Computed values

formula & space group & method & result \\
\hline
Ni6In2AlSn3 & Pmm2 & DFT-r2SCAN & imaginary part of the interband dielectric function at 3 eV 9.5; imaginary part of the interband dielectric function at 5 eV 8.3 \\
CuSb2Tb & P4/nmm & DFT-r2SCAN & imaginary part of the interband dielectric function at 0.5 eV 21; imaginary part of the interband dielectric function at 0.75 eV 19; imaginary part of the interband dielectric function at 1 eV 18; imaginary part of the interband dielectric function at 1.25 eV 15; imaginary part of the interband dielectric function at 1.5 eV 16; imaginary part of the interband dielectric function at 2 eV 16 \\
CuFe4Zn4 & I4/mmm & DFT-r2SCAN & imaginary part of the interband dielectric function at 0.5 eV 51; imaginary part of the interband dielectric function at 0.75 eV 27; imaginary part of the interband dielectric function at 1 eV 18; imaginary part of the interband dielectric function at 1.25 eV 16; imaginary part of the interband dielectric function at 1.5 eV 17; imaginary part of the interband dielectric function at 2 eV 14 \\
AsMnRh2 & Immm & DFT-r2SCAN & imaginary part of the interband dielectric function at 3 eV 16; imaginary part of the interband dielectric function at 5 eV 8.5 \\
InPt2SnSr & P21/m & DFT-r2SCAN & imaginary part of the interband dielectric function at 3 eV 7.5; imaginary part of the interband dielectric function at 5 eV 5.3 \\
MnRhZnGa & F-43m & DFT-r2SCAN & imaginary part of the interband dielectric function at 0.5 eV 35; imaginary part of the interband dielectric function at 0.75 eV 9.5; imaginary part of the interband dielectric function at 1 eV 8.8; imaginary part of the interband dielectric function at 1.25 eV 10; imaginary part of the interband dielectric function at 1.5 eV 10; imaginary part of the interband dielectric function at 2 eV 11 \\
Rh9Ti2Zn & P4/mmm & DFT-r2SCAN & imaginary part of the interband dielectric function at 3 eV 26; imaginary part of the interband dielectric function at 5 eV 6.4 \\
Al8Co4Hf & I4/mmm & DFT-r2SCAN & imaginary part of the interband dielectric function at 3 eV 13; imaginary part of the interband dielectric function at 5 eV 15 \\
Al3BaGe2 & C2/m & DFT-r2SCAN & imaginary part of the interband dielectric function at 0.5 eV 38; imaginary part of the interband dielectric function at 0.75 eV 18; imaginary part of the interband dielectric function at 1 eV 20; imaginary part of the interband dielectric function at 1.25 eV 18; imaginary part of the interband dielectric function at 1.5 eV 16; imaginary part of the interband dielectric function at 2 eV 23 \\
Sc2PdIn8 & P4/mmm & DFT-r2SCAN & imaginary part of the interband dielectric function at 0.5 eV 54; imaginary part of the interband dielectric function at 0.75 eV 51; imaginary part of the interband dielectric function at 1 eV 45; imaginary part of the interband dielectric function at 1.25 eV 38; imaginary part of the interband dielectric function at 1.5 eV 34; imaginary part of the interband dielectric function at 2 eV 28 \\
C3Nb2Y2 & C2/m & DFT-r2SCAN & imaginary part of the interband dielectric function at 3 eV 11; imaginary part of the interband dielectric function at 5 eV 8.0 \\
ordered Ta0.2Nb0.8Mo & P4/mmm & DFT-r2SCAN & imaginary part of the interband dielectric function at 0.5 eV 49; imaginary part of the interband dielectric function at 0.75 eV 33; imaginary part of the interband dielectric function at 1 eV 28; imaginary part of the interband dielectric function at 1.25 eV 28; imaginary part of the interband dielectric function at 1.5 eV 26; imaginary part of the interband dielectric function at 2 eV 18 \\
Pd4Au4In & I4/mmm & DFT-r2SCAN & imaginary part of the interband dielectric function at 0.5 eV 13; imaginary part of the interband dielectric function at 0.75 eV 13; imaginary part of the interband dielectric function at 1 eV 21; imaginary part of the interband dielectric function at 1.25 eV 19; imaginary part of the interband dielectric function at 1.5 eV 16; imaginary part of the interband dielectric function at 2 eV 12 \\
C4PtSc3 & Immm & DFT-r2SCAN & imaginary part of the interband dielectric function at 3 eV 8.5; imaginary part of the interband dielectric function at 5 eV 8.7 \\